DFT results

When a surface Ti atom (bonded to 5 O, and to Cl of the adsorbate; 1.3 Å below the adsorbate-free surface's top heavy atom; one of 2 alike) beside the adsorbed product of the step Si2Cl6 → SiCl3* + SiCl3* (SiCl3 = trichlorosilyl) on TiO2(110) (rutile, clean surface) (at a coverage of 0.87/nm²) is calculated with HSE06 ΔSCF on r²SCAN+rVV10 geometries (remark: its lab check passed, but had no case like this; its calibration, in a metal, may not carry over; the product may have lower forms; less sure, as electrons probably drifted into a level that the hole pulls down; less sure for a transition metal in a compound), the Ti 2p3/2 core-level binding energy (CLBE, from the surface's pre-adsorption vacuum level, aligned to one measured peak) is 463.92 eV.